Simulation summary

ScCoTe (P4_2/mmc, no. 131) by SevenNet-l3i5 (machine-learned potential) -> energy relative to the F-43m order 352.0 meV/atom
BaSrHfZrO6 (P42/mmc) by SevenNet-l3i5 (machine-learned potential) -> energy relative to the F-43m order 1.081 meV/atom
LiAuSb (P4/nmm, no. 129) by PET-OMAD-S (machine-learned potential) -> energy relative to the F-43m order 127.4 meV/atom
CsRbNaScF6 (P4/nmm, no. 129) by PBEsol -> energy relative to the F-43m order -2.228 meV/atom